First-principles data

compound & case & method & centre-of-mass distance to the sheet's mid-plane [angstrom] & radial distance of the mass center from the surface normal through the defect center [angstrom] & acute angle between the molecule's axis and the sheet's normal [degrees] & net Bader charge on the molecule [e] & smallest separation between nitrogen in the molecule and oxygen in the sheet [angstrom] & N-N bond length in the molecule [angstrom] \\
\hline
one N2 molecule on free-standing graphene with a 16-atom hole (four rings, fused as in pyrene) whose 10 rim atoms are replaced by O & at the vdW adsorption minimum & r²SCAN+rVV10 & 0.07 & 1.30 & 1 & 0.00 & 3.35 & 1.098 \\